formula	symmetry	functional	result
orthorhombic NdBC	P2_12_12_1, no. 19	DFT-r2SCAN	mean Bader effective charge QB of Nd 1.59 e; mean Bader effective charge QB of B 0.84 e; mean Bader effective charge QB of C -2.43 e
monoclinic Y4RuIr	P2_1/c, no. 14	DFT-r2SCAN	mean Bader effective charge QB of Y 1.44 e; mean Bader effective charge QB of Ru -2.86 e; mean Bader effective charge QB of Ir -2.90 e
tetragonal RhPt9In2	P4/mmm, no. 123	DFT-r2SCAN	mean Bader effective charge QB of Rh 0.34 e; mean Bader effective charge QB of Pt -0.29 e; mean Bader effective charge QB of In 1.15 e
hexagonal V4AuGeC2	P-6m2, no. 187	DFT-r2SCAN	mean Bader effective charge QB of V 1.31 e; mean Bader effective charge QB of Au -0.86 e; mean Bader effective charge QB of Ge -0.78 e; mean Bader effective charge QB of C -1.81 e
MgRu2Si	Cmcm	DFT-r2SCAN	mean Bader effective charge QB of Mg 1.59 e; mean Bader effective charge QB of Ru -1.18 e; mean Bader effective charge QB of Si 0.77 e
MgHfAu4	C2/m	DFT-r2SCAN	mean Bader effective charge QB of Mg 1.65 e; mean Bader effective charge QB of Hf 1.92 e; mean Bader effective charge QB of Au -0.89 e
orthorhombic YVFe10Co	Imm2, no. 44	DFT-r2SCAN	mean Bader effective charge QB of Y 1.66 e; mean Bader effective charge QB of V 0.85 e; mean Bader effective charge QB of Fe -0.20 e; mean Bader effective charge QB of Co -0.50 e
tetragonal BaPt2ZnAl	I-4m2, no. 119	DFT-r2SCAN	mean Bader effective charge QB of Ba 1.28 e; mean Bader effective charge QB of Pt -1.75 e; mean Bader effective charge QB of Zn 0.43 e; mean Bader effective charge QB of Al 1.79 e
monoclinic Ag2PdF7	C2/c, no. 15	DFT-r2SCAN	mean Bader effective charge QB of Ag 1.10 e; mean Bader effective charge QB of Pd 1.86 e; mean Bader effective charge QB of F -0.58 e
Sc4SeS3	Pm-3m	DFT-r2SCAN	mean Bader effective charge QB of Sc 1.61 e; mean Bader effective charge QB of Se -1.57 e; mean Bader effective charge QB of S -1.62 e
orthorhombic V2Rh3	Immm, no. 71	DFT-r2SCAN	mean Bader effective charge QB of V 1.15 e; mean Bader effective charge QB of Rh -0.77 e
hexagonal Hf6FeP2	P-62m, no. 189	DFT-r2SCAN	mean Bader effective charge QB of Hf 0.99 e; mean Bader effective charge QB of Fe -1.99 e; mean Bader effective charge QB of P -1.98 e